First-principles data

With GGA-PBE, we obtain for PbSn2Si5 (Pm) an enthalpy of mixing ΔH_mix from the R3m end members SnSi3 and SnPb3 of 89.41 meV atom⁻¹.